Calculated properties

cubic perovskite CsYbF3
functional: r2SCAN meta-GGA
Im ε_inter at ħω = 0.5 eV: 0.15
Im ε_inter at ħω = 0.75 eV: 0.11
Im ε_inter at ħω = 1 eV: 0.11
Im ε_inter at ħω = 1.25 eV: 0.22
Im ε_inter at ħω = 1.5 eV: 0.19
Im ε_inter at ħω = 2 eV: 1.4

CuZr2Se4 [Fd-3m]
functional: r2SCAN meta-GGA
Bader volume averaged over Cu sites: 15.2 Å^3
Bader volume averaged over Zr sites: 14.0 Å^3
Bader volume averaged over Se sites: 29.7 Å^3

La2YScP4 [P2/m]
functional: r2SCAN meta-GGA
formation enthalpy: -1.75 eV per atom

LaNi2B2C [I4/mmm]
functional: r2SCAN meta-GGA
Im ε_inter at ħω = 0.5 eV: 18
Im ε_inter at ħω = 0.75 eV: 8.8
Im ε_inter at ħω = 1 eV: 11
Im ε_inter at ħω = 1.25 eV: 14
Im ε_inter at ħω = 1.5 eV: 17
Im ε_inter at ħω = 2 eV: 23

Mg14HfSn [Amm2]
functional: r2SCAN meta-GGA
formation enthalpy: 0.00 eV per atom

Na4Sc3CrO8 [R-3m]
functional: r2SCAN+U shifted to the HSE06 gap
long-wavelength refractive index: 1.85
high-frequency dielectric constant ε_∞: 3.44
refractive index at 589 nm: 1.88
long-wavelength refractive-index anisotropy: 0.112
birefringence Δn at 589 nm: 0.121
constringence: 40

Cr2CAs [R-3m]
functional: r2SCAN meta-GGA
C_abs/V of a small sphere in water (400–700 nm): 12 μm²/μm³
C_abs/V of a small sphere in water (700–1350 nm): 3.4 μm²/μm³

MgCu9Sb2 [R-3m]
functional: r2SCAN meta-GGA
Fermi-level DOS including spin-orbit effects: 0.25 per eV per atom

Am4Zr3TiO14 [R-3m]
functional: r2SCAN meta-GGA
net spin moment: 1.09 μB per atom

Th2ScB6C3 [P6/mmm]
functional: r2SCAN meta-GGA
2p-projected electron count per B site in the occupied bands: 2.4
centroid of the occupied B 2p PDOS (E_F = 0): -4.78 eV
2p-projected electron count per C site in the occupied bands: 3.2
centroid of the occupied C 2p PDOS (E_F = 0): -4.83 eV

LiHBrCl [Cm]
functional: r2SCAN+rVV10
energy above the ground-state hull: 40 meV/atom
E_coh: 2.84 eV per atom
D_calc: 2.35 g/cm³

Ba2BiZnS5 [Cmc21]
functional: r2SCAN+rVV10
ħω_p: 1.41 eV
r.m.s. Fermi speed: 1.86 ×10⁵ m/s
ρλ: 48.7 ×10⁻¹⁶ Ω m²
minimum plasma frequency: 1.10 eV
max. plasma freq.: 1.57 eV
product of bulk resistivity and mean free path (ρ_0λ) along the optimal axis: 41.1 ×10⁻¹⁶ Ω m²